First-principles data

LDA on r²SCAN+rVV10 geometries predicts that a substrate-free ZrO2 film 6 cation layers thick, cut parallel to the (-111) plane of the monoclinic P21/c crystal (unpassivated, 1 La on Zr sites and 1 F on O sites per 44 Å² surface cell, dopants in the subsurface cation layer) (remark: the same calculation in r2SCAN+rVV10 missed its lab check) has an E_seg vs. slab center (negative favors segregation) of -0.078 eV per La.
PBEsol on r²SCAN+rVV10 geometries predicts that a polar o-phase (Pca21) Hf0.5Zr0.5O2 (001) film with 6 layers of metal ions and vacuum on both sides (polar axis c, Hf and Zr in alternate planes, 1×2 cell, with 2 × (OH⁻ added on the positive face and H⁺ added on the negative face), doped with 1 La for Hf and 1 F for O per 53 Å² cell, dopants in the outermost cation layer at the polarization's negative face) (remark: the same calculation in r2SCAN+rVV10 missed its lab check; includes a lasting rearrangement of the host with the dopants in the middle; includes a rearrangement of a face with the dopants in the middle) has an E_seg vs. slab center (negative favors segregation) of -1.784 eV per La.